Computed values

1. β-Si3N4 (#176), substitutional Hf impurity at the Si site adjacent to a substitutional Mg impurity at the Si site, charge state 0, C1 symmetry: RPBE at r2SCAN's lattice mean distance from Mg to 3 N neighbours (for the defect's Mg) 1.916 Å